{"compound": "CuZnBS3", "space_group": "Cc", "method": "HSEsol", "theoretical direct band gap [eV]": 3.10}
{"compound": "LaCuSn2", "space_group": "Cmcm, No. 63", "method": "r²SCAN", "magnetic moment [μ_B/atom]": 0.00}